We ran SCAN on MgZn4Se5 (I-4m2) (remark: doubtful: it includes the strain energy of another functional's geometry) and found that its formation energy is -0.90 eV/atom.
When rhombohedral Sn2TiS3Se3 (#146) is calculated with r2SCAN+rVV10, the formation energy is -0.76 eV/atom.
When tetragonal nickel germanide (NiGe) (#129) is calculated with r2SCAN, the formation energy is -0.14 eV/atom.
We ran r2SCAN on cubic MgHfCu4 (#216) and found that its formation energy is -0.15 eV/atom.
We ran RPA@r2SCAN on NbNiSn (F-43m) and found that its formation energy is -0.22 eV/atom.
When hexagonal ScAu5 (#189) is calculated with PET-OMat-S (machine-learned potential), the formation energy is -0.42 eV/atom.
When cubic Mn3Co (#221) is calculated with LDA (remark: doubtful), the formation energy is -0.05 eV/atom.
We ran TPSS on orthorhombic ordered Cd0.2Hg0.8Te (#44) (remark: doubtful: it includes the strain energy of another functional's geometry) and found that its formation energy is -0.17 eV/atom.
When BeCu2SnS4 (I-4) is calculated with r2SCAN, the formation energy is -0.64 eV/atom.
We ran PET-OMat-S (machine-learned potential) on InGaAl2Sb3As (Cm) and found that its formation energy is -0.18 eV/atom.
We ran SCAN+rVV10 on monoclinic ordered SnS1.5Te0.25Se0.25 (#6) and found that its formation energy is -0.40 eV/atom.
We ran PBEsol on cubic Cu3NiAl8 (#221) and found that its formation energy is -0.26 eV/atom.
We ran r2SCAN+SOC on monoclinic Zr2MoCN (#5) and found that its formation energy is -0.94 eV/atom.
When tetragonal B4NAs2Bi (#82) is calculated with HSE06, the formation energy is 0.33 eV/atom.
We ran PET-OMat-S (machine-learned potential) on hexagonal boron arsenide (BAs) (#194) and found that its formation energy is 1.03 eV/atom.
When monoclinic ordered In0.5Ga0.5As0.25Sb0.25P0.5 (#6) is calculated with r2SCAN, the formation energy is -0.35 eV/atom.
When monoclinic Ag2TiCrS4 (#10) is calculated with mBEEF (remark: doubtful), the formation energy is -0.84 eV/atom.
When orthorhombic TiNbGaAl (#47) is calculated with r2SCAN, the formation energy is -0.45 eV/atom.
We ran r2SCAN+D3(BJ)-ATM on orthorhombic FrRb3I4 (#65) and found that its formation energy is -1.90 eV/atom.
When tetragonal TiW2Sb (#131) is calculated with rev-vdW-DF2, the formation energy is 0.17 eV/atom.
When tetragonal Ba2CoAuN (#123) is calculated with LDA, the formation energy is -0.70 eV/atom.
We ran OFR2 on orthorhombic ordered In0.5Ga0.5As0.75Sb0.25 (#38) and found that its formation energy is -0.27 eV/atom.
We ran r2SCAN on trigonal ordered K0.5Na0.5ZnAs (#164) and found that its formation energy is -0.58 eV/atom.
When monoclinic Nb9FeRu2 (#12) is calculated with PET-OMat-S (machine-learned potential), the formation energy is -0.11 eV/atom.
When trigonal ordered GaAs0.5Sb0.5 (#156) is calculated with HSE06, the formation energy is -0.31 eV/atom.
When tetragonal CuPdNi2Ge2 (#99) is calculated with PBEsol, the formation energy is -0.28 eV/atom.
We ran r2SCAN on monoclinic SnGe5SiC (#6) (remark: doubtful: it includes the strain energy of another functional's geometry) and found that its formation energy is 0.26 eV/atom.
When tetragonal SmOsGe3 (#107) is calculated with PET-OMat-S (machine-learned potential), the formation energy is -0.45 eV/atom.
We ran HSE06 on tetragonal Zr4MoAl3 (#139) (remark: doubtful: it includes the strain energy of another functional's geometry) and found that its formation energy is -0.39 eV/atom.
When rhombohedral Cd2Ga2O5 (#160) is calculated with r2SCAN, the formation energy is -1.55 eV/atom.
When tetragonal MgCoB (#129) is calculated with SCAN (remark: doubtful: it includes the strain energy of another functional's geometry), the formation energy is -0.18 eV/atom.
We ran r2SCAN on MoGeSi (F222) and found that its formation energy is -0.15 eV/atom.